PBEsol run on MnPt6Ni (space group P4/mmm, #123) finished: DOS near EF (about ±0.2 eV) = 1.262 states/eV per atom, spin polarization around the Fermi energy = 0.90 %, maximum local spin moment = 3.613 μ_B, magnetocrystalline anisotropy energy (positive for an easy axis) = -0.205 meV atom⁻¹, K_MCA (> 0 for an easy axis) = -2.310 MJ/m³, M_orb for the most magnetic atomic species = 0.040 μ_B
rVV10 run on C10H4Sb2S2 (space group P21/c, #14) finished: heat of formation = 0.35 eV/atom
HSE06 run on SrPbW2O8 (space group I-4, #82) finished: mean atomic volume = 15.1 Å³/atom
HSE06 run on K2ScTlCl6 (space group R3, #146), ordering with R3 symmetry, 80% of pairs unlike finished: energy difference ΔE with respect to the R3 arrangement having 100% dissimilar-atom pairs = -2.173 meV atom⁻¹
r2SCAN run on CrMn2Pd (space group Fm-3m, #225), fixed CrMn2Ni cell (remark: doubtful) finished: mean nearest-neighbour (NN) spacing = 2.550 Å, mean distance between the palladium site and the 8 closest atoms = 2.550 Å
r2SCAN run on Mg3PN3 (space group P63/mmc, #194) finished: unit-cell parameter a = 3.519 Å, unit-cell edge length c = 16.88 Å, crystallographic density Dx = 2.675 g cm⁻³, mean nearest-neighbour (NN) spacing = 1.864 Å, minimum first-shell distance around N = 1.629 Å, distance from nitrogen to the furthest atom in its first coordination sphere = 2.049 Å
PBEsol run on Sr2Pd4As3Pb (space group P-4m2, #115), biaxially strained by -1.5% in the (110) plane (remark: doubtful) finished: elastic strain energy = 3.378 meV atom⁻¹
LDA run on nickeline (NiAs) (space group P63/mmc), +2.25% biaxial strain in the (0001) plane, other dimensions held finished: lowest zone-centre optic mode frequency (negative when imaginary) = 98.15 cm-1
LDA run on Ir3AgCu2 (space group P3m1), on the lattice of Co3AgCu2 finished: DOS near EF (about ±0.2 eV) = 0.691 states/eV per atom
r2SCAN run on Ga5N2AsSb2 (space group I-4m2, #119) finished: heat of formation = -0.01 eV/atom
PBEsol run on NaMgBiI6 (space group P312, #149) finished: stiffness matrix element C33 = 18.82 GPa, stiffness matrix element C44 = 5.05 GPa, Poisson's ratio νH in the Hill approximation = 0.319, longitudinal wave speed cL in a polycrystal = 2.189 km/s, polycrystalline transverse sound velocity = 1.128 km/s, elastic-constant Debye temperature TD = 111.3 K
r2SCAN run on FeCoPd4Ni5 (space group Cm, #8), biaxially strained by +3% in the (001) plane finished: magnetization M = 0.93 Bohr magnetons per atom
PBEsol run on K2ZnCl2Br2 (space group I4/mmm, #139), fixed K2CdCl2Br2 cell (remark: doubtful) finished: hole conductivity effective mass (directional harmonic mean) = 1.947 m_0
r²SCAN+D3(BJ) run on Sc2CF2 (space group R-3m, #166), [11-20]–[0001] shear strain: +1.5% (remark: doubtful) finished: effective mass of electrons = 0.68 m_0
r²SCAN+SOC run on BaRh3Zn2 (space group P6/mmm, #191), biaxially strained by -2.4% in the (0001) plane finished: elastic strain energy = 13.80 meV atom⁻¹, direction-averaged in-plane stress σip (positive for tension) = -5.328 GPa
PBEsol run on CoPdNi6 (space group P-6m2, #187) finished: DOS near EF (about ±0.2 eV) = 1.678 states/eV per atom, spin polarization around the Fermi energy = -80.03 %, maximum local spin moment = 1.893 μ_B